When Rb2MnCl4 (rubidium tetrachloromanganate(II)) in I4/mmm, no. 139 is calculated with r2SCAN+U, the formation energy is -2.02 eV per atom.
We ran r²SCAN on La3Fe2Re2O12 in P1 and found that its formation energy is -2.51 eV per atom.
We ran r2SCAN+U on VOsNa2O6 in R3, no. 146 and found that its formation energy is -1.88 eV per atom.
When Al5Ni2Ce in Immm, no. 71 is calculated with r²SCAN, the formation energy is -0.62 eV per atom.
We ran PBE on CuNaSe in P4/nmm, no. 129 and found that its formation energy is -0.59 eV per atom.
We ran r2SCAN+U on FeBaO3 in P-3m1, no. 164 and found that its formation energy is -2.13 eV per atom.
We ran r2SCAN+U on FeOF (iron oxyfluoride) in Pmn2_1, no. 31 and found that its formation energy is -2.11 eV per atom.
When Co2(PO4)(OH) in Pnnm is calculated with r2SCAN+U, the formation energy is -1.82 eV per atom.